DFT results

* AgBiCd in P6_3mc: PET-OMAD-S (machine-learned potential) volume per atom 24.7 Å³ per atom